DFT results

Calculations on Ti$_{2}$Nb$_{3}$CN$_{4}$ (Immm) ((010) plane strained biaxially by +1.2%) with PBEsol yield a density of states within about 0.2 eV of the Fermi energy of 0.423 states/eV per atom and an average in-plane stress (σ$_{xx}$ + σ$_{yy}$)/2 (tensile > 0) of 7.996 GPa.

With MEAM (force field), we obtain for Fe3Co3Ni4 (P4mm) a lowest Γ-point phonon frequency excluding acoustic modes (imaginary reported as negative) of 54.22 cm-1.

With PBE+D3(BJ), we obtain for lead tetrafluoride (PbF$_{4}$) (I4/mmm) (at the lattice parameters of SnF$_{4}$) (remark: without LO-TO splitting) a top zone-centre optical mode of 616 cm-1.

With PBE+D3, we obtain for InBNSb (P$\bar{6}$m2) a calculated VBM–CBM gap of 0.0 eV.

With PET-OMat-S+D3(BJ) (machine-learned potential), we obtain for HfTiS$_{4}$ (P3m1) a G$_{Hill}$ of 23.78 GPa, an E$_{Hill}$ of 59.80 GPa, a stiffness matrix element C11 of 131.6 GPa, a stiffness matrix element C12 of 28.93 GPa, a stiffness matrix element C13 of 12.65 GPa and a stiffness matrix element C33 of 47.42 GPa.

Calculations on lead zirconate (PbZrO$_{3}$) (P4mm) with PBEsol yield a calculated VBM–CBM gap of 2.1 eV.

Calculations on tetragonal rutile tin dioxide ((001) plane strained biaxially by +3%) with RPBE yield a strain-induced change in total energy of 15.75 meV atom⁻¹ and an average in-plane stress (σ$_{xx}$ + σ$_{yy}$)/2 (tensile > 0) of 6.377 GPa.

Calculations on Li2BC2 (I4/mmm) with PBE yield a calculated density of 1.646 g/cm³, an average nearest-neighbour interatomic distance of 1.736 angstrom, a cell parameter a of 2.890 angstrom, a unit-cell edge length c of 11.77 angstrom and a mean distance d$_{avg}$ of the 5 nearest atoms from the Li site of 2.187 angstrom.

Experimentally, CaBi3 (Pm-3m) has a band gap of 0 eV (a metal, no gap). Calculations on CaBi$_{3}$ (Pm$\bar{3}$m) with PBEsol yield a calculated VBM–CBM gap of 0.0 eV.

With PBE, we obtain for K$_{6}$Na$_{3}$MnSb$_{4}$ (P6$_{3}$/mmc) a cell parameter a of 10.25 angstrom and a unit-cell edge length c of 10.65 angstrom.

With PBE, we obtain for cupric oxide (CuO) (P4$_{2}$/mmc) (uniaxial [001] strain of +1.2%) a lowest Γ-point phonon frequency excluding acoustic modes (imaginary reported as negative) of 174.4 cm-1.

With SevenNet-l3i5 (machine-learned potential), we obtain for Mn$_{3}$Ni$_{3}$Sn$_{2}$ (Amm2) ((001) plane strained biaxially by -1.2%) a strain-induced change in total energy of 2.109 meV atom⁻¹ and an average in-plane stress (σ$_{xx}$ + σ$_{yy}$)/2 (tensile > 0) of -2.054 GPa.